Computed values

According to r²SCAN, Ba₃ZrSn₂O₉ in P3̄m1 has a bulk over shear modulus of 1.60, a longitudinal sound speed of 6.57 km/s, a transverse sound speed of 3.84 km/s, a mean sound speed of 4.25 km/s, a Debye temperature of 521 K and a minimum lattice thermal conductivity of 1.3 W/(m K).